First-principles data

According to rSCAN, a 2D form of tungsten disulfide (uniaxial strain εxx = +3%, x ∥ shortest lattice vector) has an ionization potential (IP) of 5.90 eV.
At the PW91 level, a 2D form of germanium monoxide shows an ionization potential (IP) of 5.25 eV.
According to HSE06@PBE, a sheet of W2Se3S (remark: doubtful) has an ionization potential (IP) of 5.54 eV.
According to PBE0@PBE, a 2D form of BiSbTe₃ (ε_biax = +0.5% in plane) (remark: doubtful) has an ionization potential (IP) of 5.63 eV.